Y<sub>2</sub>ScN<sub>3</sub> (yttrium scandium nitride) (space group No. 164), S<sub>N</sub> defect, Wyckoff position 2d (1/3, 2/3, 0.85), most favorable growth conditions for the defect
functional: r2SCAN with HSE06 band edges
remark: further charges may be stable
ΔH<sub>f</sub> (E<sub>F</sub> = E<sub>VBM</sub> + E<sub>g</sub>/2): 0.03 eV

Ag3NbSe2S2 (space group Cmm2), Ag on Nb's site, in the growth that favours it most
functional: r2SCAN+rVV10 with HSE06 band edges
remark: further charges may be stable
ΔH<sub>f</sub> (E<sub>F</sub> = E<sub>VBM</sub> + E<sub>g</sub>/2): 2.24 eV

Be5Te3Se2 (space group I-4m2), Te on Se's site, in the growth that favours it most
functional: r2SCAN with HSE06 band edges
ΔH<sub>f</sub> (E<sub>F</sub> = E<sub>VBM</sub> + E<sub>g</sub>/2): -0.05 eV

NaS<sub>2</sub> (sodium sulfide) (space group No. 122), P<sub>S</sub> defect, 16e (0.12, 0.65, 0.65), under optimal growth conditions for forming this defect
functional: r2SCAN with HSE06 band edges
ΔH<sub>f</sub> (E<sub>F</sub> = E<sub>VBM</sub> + E<sub>g</sub>/2): 1.94 eV

CsK2Ho(PO4)2 (space group P-3m1), O vacancy, site 2d at 1/3 2/3 0.92, in the growth that favours it most
functional: r2SCAN with HSE06 band edges
remark: further charges may be stable
ΔH<sub>f</sub> (E<sub>F</sub> = E<sub>VBM</sub> + E<sub>g</sub>/2): 0.65 eV

Al2GeSe (space group I-42d), Si on Al's site, in the growth that favours it most
functional: r2SCAN with HSE06 band edges
remark: further charges may be stable
ΔH<sub>f</sub> (E<sub>F</sub> = E<sub>VBM</sub> + E<sub>g</sub>/2): 1.31 eV

Cd<sub>2</sub>ZnTe<sub>2</sub>Se (space group No. 36), F<sub>Se</sub> defect, growth conditions giving the lowest defect formation energy
functional: r2SCAN+rVV10 with HSE06 band edges
ΔH<sub>f</sub> (E<sub>F</sub> = E<sub>VBM</sub> + E<sub>g</sub>/2): 1.18 eV

GaAl<sub>3</sub>Sb<sub>4</sub> (gallium aluminum antimonide) (space group No. 215), Sb<sub>Al</sub> defect, growth conditions giving the lowest defect formation energy
functional: r2SCAN+rVV10 with HSE06 band edges
ΔH<sub>f</sub> (E<sub>F</sub> = E<sub>VBM</sub> + E<sub>g</sub>/2): 1.39 eV